optB88-vdW//rev-vdW-DF2 predicts that MoO(CH3)F3* + H* -> MoOF3* + CH4* on Mo (110) (remark: the same calculation in rev-vdW-DF2 missed its lab check; only an estimate, as no saddle converged) has an ETS − EIS, with the reactants adsorbed separately as the initial state of 1.29 eV.
RPBE//rev-vdW-DF2 predicts that the reaction Ru(EtCp)(dmpd)* + O* → Ru(dmpd)* + cyclo[C(CH2CH3)(O)CHCHCHCH]* on Ru(0001) (dmpd: 2,4-dimethylpentadienyl) (remark: an adsorbed state has a lower form, perhaps behind a barrier; a lower path, on which other bonds change too, may exist; a lower minimum lies just before the saddle; only an estimate, as no saddle converged) has an ETS − EIS, with the reactants adsorbed separately as the initial state of 2.87 eV.